DFT results

CrCsP2OS6 (C2) was studied in hybrid DFT (HSE06), where its theoretical smallest valence-to-conduction band separation at the same k-point equals 1.35 eV.

Fe3O16P2 (P-1) was studied in hybrid DFT (HSE06), where its theoretical smallest valence-to-conduction band separation at the same k-point equals 2.49 eV.

NpY2Na2Se6 (C2/m) was studied in r²SCAN+rVV10, where its theoretical smallest valence-to-conduction band separation at the same k-point equals 1.49 eV and its theoretical energy gap including spin-orbit interaction equals 1.32 eV.

Within r²SCAN+rVV10, VTc2O8 (C2/m) is found to have a theoretical smallest valence-to-conduction band separation at the same k-point of 0.41 eV.

Within hybrid DFT (HSE06), YBaLiO3 (Cmcm) is found to have a theoretical smallest valence-to-conduction band separation at the same k-point of 4.74 eV and a theoretical energy gap including spin-orbit interaction of 4.53 eV.

Cs2CaYbSb2 (P-4m2) was studied in hybrid DFT (HSE06), where its theoretical smallest valence-to-conduction band separation at the same k-point equals 2.03 eV, its theoretical energy gap including spin-orbit interaction equals 1.43 eV and its theoretical smallest direct gap including spin–orbit coupling (SOC) equals 1.45 eV.

Within hybrid DFT (HSE06), Ra2YbB2O6 (C2/m) is found to have a theoretical smallest valence-to-conduction band separation at the same k-point of 1.65 eV, a theoretical energy gap including spin-orbit interaction of 1.06 eV and a theoretical smallest direct gap including spin–orbit coupling (SOC) of 1.08 eV.

C22H34Co2N2O20 (P-1) was studied in hybrid DFT (HSE06), where its theoretical smallest valence-to-conduction band separation at the same k-point equals 3.78 eV.

PaK2Se3 (C2/m) was studied in hybrid DFT (HSE06), where its theoretical smallest valence-to-conduction band separation at the same k-point equals 2.52 eV.

Within hybrid DFT (HSE06), Ag2SrSiSe3S (P1) is found to have a theoretical smallest valence-to-conduction band separation at the same k-point of 1.53 eV and a theoretical energy gap including spin-orbit interaction of 1.14 eV.

Within hybrid DFT (HSE06), Cs2NbTe3 (Cmcm) is found to have a theoretical smallest valence-to-conduction band separation at the same k-point of 1.55 eV.

Within hybrid DFT (HSE06), NpIn2Ca3N6 (C2/m) is found to have a theoretical smallest valence-to-conduction band separation at the same k-point of 2.80 eV.